Calculated properties

DFT (PBEsol) run on Ru-Al compound RuAl3 [Pm-3n] finished: electron-phonon coupling constant λ = 0.322, electrons' mean free path at 300 K = 9.439 nm
HSE06+BSE run on SrTiO3 [R-3] finished: binding energy of the lowest direct exciton = 1.045 eV, energy of the lowest bright exciton = 4.419 eV, refractive index at 589 nm with excitons = 2.184 [expt.: SrTiO3 (cubic, Pm-3m): refractive index 2.41 (298 K)]
r2SCAN meta-GGA run on perovskite LaNiO3 [R-3c] (remark: doubtful) finished: energy of formation = -2.5 eV per atom
HSE06 hybrid DFT run on Hf-Ni-Au compound HfNi4Au [F-43m] finished: bulk modulus = 203 GPa
rSCAN run on Hf-Ni-Rh-In compound HfNiRhIn [F-43m], at the lattice parameters of HfRuRhIn finished: theoretical band gap = 0.0 eV
r2SCAN+SOC run on Hf-Cu-Zn compound Hf4CuZn [P4/mmm] finished: volume = 19 Å³ per atom
DFT (PBEsol) run on ordered ZrW0.5Mo0.5 [P4mm] finished: bulk modulus = 152 GPa
DFT (PBEsol) run on BeCd2ZnTe4 (beryllium cadmium zinc telluride) [R3m] (remark: without LO-TO splitting) finished: top optical phonon = 461 cm⁻¹
DD-PBE0 run on ordered CsCuTe0.75Se0.25 [Cm] finished: theoretical band gap = 3.2 eV
DFT (PBEsol) run on MgAg2SnSe3Te [Cm] finished: energy of formation = -0.4 eV per atom
PBEsol+SOC run on CsAcSeS [P2/m] (remark: doubtful: it includes the strain energy of another functional's geometry) finished: energy of formation = -1.8 eV per atom
DFT (PBEsol) run on Ce3GaO (cerium gallium oxide) [Pm-3m] finished: density of states within about 0.4 eV of the Fermi level = 3.096 states/eV per atom, spin polarisation near the Fermi level = 24.82 %, highest zone-centre vibration of the computed cell = 464.1 cm⁻¹, largest spin moment on one atom = 0.351 μB
r2SCAN meta-GGA run on YAl2Ge2 (yttrium aluminum germanide) [P-3m1] finished: energy of formation = -0.5 eV per atom
DFT-LDA run on Ba2AuP (barium gold phosphide) [Fm-3m], +1.5% equibiaxial strain in (111) finished: theoretical band gap = 0.5 eV
DFT-LDA run on Ta-Au compound TaAu5 [C2/m], +1.5% equibiaxial strain in (001) finished: density of states within about 0.2 eV of the Fermi level = 0.477 states/eV per atom, energy relative to the unstrained cell = 5.612 meV/atom, mean in-plane stress, positive in tension = 3.520 GPa
DFT (PBEsol) run on Rb2SnBrI3 [Immm] (remark: without LO-TO splitting) finished: top optical phonon = 115 cm⁻¹